Calculations on P at a vacancy trap on the Mo sublattice of molybdenum mononitride in Pnma (P in 3-fold N coordination) with r²SCAN (remark: not checked against measurements; the small cell strains the interstitial, raising its energy) yield a binding energy of interstitial phosphorus to the vacancy excluding ZPE (positive for attraction) of 1.89 eV and a binding energy Eb between the vacancy and the P interstitial (zero-point vibrations included, positive if binding is favourable) of 1.91 eV.
Calculations on P trapped at a vacancy of Ru in Ru2Al3 in I4/mmm (P next to 4 Ru and 5 Al, one Al atom moved from its own site to a site of Ru) with r²SCAN (remark: not checked against measurements) yield a binding energy of interstitial phosphorus to the vacancy excluding ZPE (positive for attraction) of 4.40 eV and a binding energy Eb between the vacancy and the P interstitial (zero-point vibrations included, positive if binding is favourable) of 4.42 eV.
With PBEsol on rescaled r²SCAN geometries, we obtain for P trapped at a vacancy of Al in Ti2AlC in P63/mmc (P next to 6 Ti and 6 Al) (remark: not checked against measurements) a binding energy of interstitial phosphorus to the vacancy excluding ZPE (positive for attraction) of 3.41 eV and an Eb(P–vacancy) for interstitial P (positive = bound, incl. r²SCAN ZPE) of 3.43 eV.
Calculations on P trapped at a vacancy of Al in AuAl2 in Fm-3m (P next to 4 Au and 6 Al) with r²SCAN (remark: not checked against measurements; the lowest interstitial has a host atom off its site, which may take a high barrier to reach; in the undisturbed crystal it would dissolve less, bind to vacancies more strongly and perhaps move faster) yield a binding energy of interstitial phosphorus to the vacancy excluding ZPE (positive for attraction) of 2.34 eV and a binding energy Eb between the vacancy and the P interstitial (zero-point vibrations included, positive if binding is favourable) of 2.33 eV.
With PBEsol on rescaled r²SCAN geometries, we obtain for P at a vacancy trap on the Si sublattice of trimolybdenum silicide in Pm-3n (P in 12-fold Mo coordination) (remark: not checked against measurements) a binding energy of interstitial phosphorus to the vacancy excluding ZPE (positive for attraction) of 8.62 eV and an Eb(P–vacancy) for interstitial P (positive = bound, incl. r²SCAN ZPE) of 8.65 eV.